Computed values

* H_i defect in amorphous In-Zn oxide, cation ratio In:Zn = 1:5, site average: HISS (remark: a learned potential made the glass; not checked against measurements; in r2SCAN it would probably ionise first at some sites; a larger cell would probably lower r2SCAN's barrier at some sites) lowest saddle-point energy relative to the initial site for one H hop between metals, q = -1 1.08 eV
* neutral Be atom interacting with a neutral Ar atom in vacuum, energies in the center-of-mass system, collision at zero impact parameter, lowest state found: scalar-relativistic Hartree-Fock (remark: not checked against measurements) minimum internuclear distance at a collision energy of 1 eV 2.300 Å, minimum internuclear distance at a collision energy of 3 eV 1.686 Å, minimum internuclear distance at a collision energy of 10 eV 1.282 Å, minimum internuclear distance at a collision energy of 30 eV 1.005 Å, minimum internuclear distance at a collision energy of 100 eV 0.700 Å, minimum internuclear distance at a collision energy of 300 eV 0.4533 Å
* clean a-InGaZnO$_4$ slab, C atom (bonded to 2 H, N and C) of intact adsorbed (3-dimethylaminopropyl)dimethylindium, surface concentration Γ = 0.86 nm⁻²: PBEsol ΔSCF on r2SCAN+rVV10 geometries (remark: not checked against measurements; one small patch, and a learned potential made the glass; partly dissociated, with a bond stretched by over 18%; at best metastable, as a reacted form is lower) core-level C 1s binding-energy shift (relative to C bonded to 2 H, N and C in gaseous InMe2(dmp)) 0.81 eV
* La4C2Cl5 in Immm, r2SCAN structure, axes a < b < c: LAK (remark: without dispersion, so weakly bound layers or chains may lie too far apart) specific Sharvin conductance, (111) plane 0.189 ×10¹⁵ S/m²
* isolated Al adatom on Al(111) with in-surface Si at a concentration of 1/4 ML: transition-state theory on RPBE with r2SCAN+rVV10's prefactor (remark: not checked against measurements; the added element's arrangement is assumed; the prefactor is assumed, and may be tenfold off) rate per path of the adatom exchange mechanism with a surface-layer atom at 25 °C 1.6e+06 s⁻¹, rate per path of the adatom exchange mechanism with a surface-layer atom at 100 °C 3e+07 s⁻¹, rate per path of the adatom exchange mechanism with a surface-layer atom at 250 °C 8.4e+08 s⁻¹, rate per path of the adatom exchange mechanism with a surface-layer atom at 400 °C 5.3e+09 s⁻¹
* one Pb atom on free-standing monolayer h-BN with a single B vacancy: HSE06+rVV10 on r2SCAN+rVV10 geometries (remark: not checked against measurements; leaving the opening costs more) permeation barrier across the sheet, referenced to the landing site 4.47 eV
* Al(C$_2$H$_5$)$_2$I/Al$_3$Sc(111) with mixed Al/Sc termination: RPBE//rev-vdW-DF2 (remark: the same calculation in rev-vdW-DF2 missed its lab check; an adsorbate has partly split; some starts fell apart, so it may be short-lived) chemisorption or physisorption energy (negative if bound) -0.68 eV, E$_f$ (vs. Al(s), CH$_4$(g), HI(g), H$_2$(g)) 1.55 eV
* aqueous cleavage of the Si-H bond of Si(OSiH3)3-H (a cluster model of silicon's native oxide) by OH⁻ with N(CH3)4⁺, associative route in 1 M pre-associated etchant with 3 extra explicit solvent waters: r2SCAN-D4/SMD//B3LYP-D4 (remark: this method missed its lab check; the change with temperature is unreliable) lg(k/s⁻¹) per bond from Eyring theory at 80 °C and c(preassociated etchant) = 1 mol/L 4.7
* t-ZrO$_2$ (100) slab in vacuum (P42/nmc, 8 cation layers), surface cell repeated 2 by 1, nothing adsorbed, indexed using cell edges of 3.6, 3.6 and 5.2 Å: r2SCAN+rVV10 (remark: not checked against measurements; the film left that phase as it relaxed, and what it became depends on the search) excess stress per surface in the direction of the 10.41 Å cell edge (positive values tensile) -6.45 N/m, excess stress per surface transverse to the 10.41 Å cell edge (positive values tensile) 8.86 N/m, magnitude of the shear component of the excess stress per face along the 10.41 Å axis 0.04 N/m
* the gas-phase dissociation HNO⁺ → NH⁺ + O: ωB97M-V//ωB97X-D3(BJ) (remark: not checked against measurements; a ground state's spin is unsure) energy of dissociation at 0 K 8.43 eV
* the gas-phase dissociation Zn(allyl) → Zn + allyl: B2GP-PLYP-D3(BJ)//ωB97X-D3(BJ) (remark: not checked against measurements) ΔE$_{diss}$(0 K) 0.09 eV
* H2Se adsorbed on bare Ru(0001), coverage 0.99 per nm², reacted: split into Se (on Ru) and 2 × H (on Ru), 2 Se-H bonds opened: r2SCAN+rVV10 (remark: this method missed its lab check; other products may be lower) reactive adsorption energy relative to the gas-phase molecule (negative = exothermic) -4.48 eV
* α-cristobalite SiO$_2$(101) with a single-silanol density of 4.9 nm⁻², band of the torsion of OH bonded to Si (one mode per cell) at the reacting site after the step O-SiH3* + H2O → O-SiH2(OH)* + H2 (earlier: SiH3(NiPr2) binds at O-H and loses NiPr2 as HNiPr2), 1.6 nm² surface cell: PBEsol (remark: such values missed their lab check in r2SCAN+rVV10; the product may have lower forms; less sure, as it couples to atoms that were held) harmonic frequency ω 642 cm^-1
* single Bi atom on suspended graphene with a one-ring pore (six C atoms removed) and O substituted at its 6 rim sites, at the saddle point for penetration through the sheet: r2SCAN+rVV10 (remark: the spin state depends on the k-mesh; the top is a crossing of two electronic states) Hirshfeld magnetic moment of Bi 2.15 Bohr magnetons, total magnetization 2.9 Bohr magnetons
* e + Si$_2$H$_5$(NiPr$_2$) → SiH$_3$ + SiH$_2$(NiPr$_2$)+ + 2e (dissociative ionization, gas phase), parent molecule: (diisopropylamino)disilane: CCSD(T)//ωB97X-D3(BJ) (remark: not checked against measurements) thermochemical threshold at 0 K 9.09 eV
* CuAl in C2/m, #12, substitutional N (N_Cu) in the off-centre configuration, Cu 4i site having Al as its 1NN at 2.38 Å, cell setting with β = 125°: r2SCAN + defect scattering theory (remark: not checked against measurements) orientationally averaged specific residual resistivity (dilute limit) 24.4 μΩ cm per at.%, specific residual resistivity along the a axis (dilute limit) 30.2 μΩ cm per at.%, specific residual resistivity along the b axis (dilute limit) 21.1 μΩ cm per at.%, Δρ$_0$,c per at.% in the dilute limit 21.0 μΩ cm per at.%